Simulation summary

At the r2SCAN+rVV10 level, K2In2Te3 (#42) shows a volume per atom of 35.2 Å³ per atom.

At the DFT (r2SCAN) level, UAl3 (I4/mmm) shows a B_0 of 75 GPa.

At the HSE06, as a correction to r2SCAN+rVV10 level, the (110) facet of Cs2MgSiTe4 (#121) shows a HSE06 depth of the valence band maximum below the vacuum level of 3.48 eV and a HSE06 electron affinity of the most stable surface of 1.24 eV.

According to DFT (r2SCAN), La12Ru36Si23N (P-6m2) has a density of 8.33 g/cm3, a formation energy ΔE_cp relative to the most competing phases of 135 meV/atom, a cohesion energy of 6.02 eV per atom and a total DOS at the Fermi energy of 0.34 per eV per atom.

At the hybrid DFT (HSE06) level, stannic sulfate (#7) shows a volume per atom of 13.6 Å³ per atom.

At the DFT (r2SCAN) level, the (0001) facet of Ni5Ge3 (#166) (spin-unpolarized) shows a work function φ of 4.76 eV.

According to r2SCAN+rVV10, the (101) facet of GdSc22CrTe12Se24 (#25) has a surface energy σ of 0.59 J/m^2.

At the DFT (r2SCAN) level, Sc2AsP (P63/mmc) shows a volume per atom of 19.9 Å³ per atom.

According to DFT (r2SCAN), Ca2AlTaO6 (#148) has a magnetic moment per atom of 0.00 μB per atom.

According to DFT (r2SCAN), MnGaN2 (#122) has a ΔE_f of -0.43 eV per atom.

According to DFT (r2SCAN), La4Ti3O12 (#147) has an elastic shear modulus of 65 GPa and a tensile modulus of 169 GPa.

At the DFT (r2SCAN) level, Bi12ZrO20 (#197) shows a magnetic moment per atom of 0.00 μB per atom.

According to hybrid DFT (HSE06), Li3In17N18 (#8) has a calculated minimum direct band gap of 0.82 eV.

According to r2SCAN+U, ferrous chromite (#63) has a surface V_O formation energy of 4.29 eV.

According to DFT (r2SCAN), TiSb12O20 (#197) has a ΔE_f of -1.50 eV per atom.

According to r2SCAN+rVV10, TiSnF8 (#65) has an elastic shear modulus of 48 GPa and a tensile modulus of 115 GPa.